First-principles data

When CuLa$_4$O$_7$ (space group C2/m) is calculated with HSE, the largest site-resolved magnetic moment is 0.64 Bohr magnetons and the μ$_{0M}$ is 0.00 T.